First-principles data

Compound & Symmetry & System & Theory & Remark & Result \\
\hline
CrPd$_3$Cu$_3$ & P6$_3$/m & (0001) face, film thickness 4.4 Å & PET-OMat-S (machine-learned potential) & not the ground state & surface energy 1.35 J m-2 \\
CaMgZn$_2$Al & I$\bar{4}$m2 & point defect Mg$_{\mathrm{i}}^{×}$, supercell of 25 atoms & HISS & - & density of states within about 0.4 eV of the Fermi energy 0.348 states/eV per atom \\
Ru$_4$RhAl$_5$ & - & (110) surface slab, ≈9-Å-thick layer, film plane {310} in the underlying cubic frame, outermost Al exchanged for In & PBEsol & - & mean NN distance 2.555 Å; distance between the outermost atomic planes 8.970 Å; distance from a substituent to the closest unsubstituted atom of the slab 2.694 Å \\
Mg$_3$ZnN & Pm$\bar{3}$m & - & PBEsol & - & frequency of the highest optical mode at Γ in the computed cell 505.2 cm⁻¹; Hill-averaged Poisson ratio 0.217; polycrystalline P-wave velocity 6.619 km/s; v$_t$ (polycrystal) 3.978 km/s; Debye temperature (elastic) 527.0 K \\
MgMnPt$_2$ & P4/mmm & - & BLYP & not the ground state & density of states within about 0.4 eV of the Fermi energy 0.374 states/eV per atom; spin polarization P close to the Fermi level -1.75 %; largest single-site spin moment (m$_{max}$) 3.785 μ_B \\
K$_2$MgSnTe$_4$ & I$\bar{4}$2m & point defect V$_{\mathrm{K}}^{×}$, supercell of 32 atoms & PBEsol & - & largest single-site spin moment (m$_{max}$) 0.034 μ_B \\
La$_2$PtPd$_2$ & Immm & (001) face, film thickness 4.0 Å & HSE06 & - & density of states within about 0.2 eV of the Fermi energy 0.700 states/eV per atom \\
Mg$_3$ZnIn & C2/m & (110) face, film thickness 8.1 Å & PBEsol & - & mean NN distance 2.771 Å; separation of the film's two opposite outermost atomic planes 6.988 Å; shortest interatomic contact 2.563 Å \\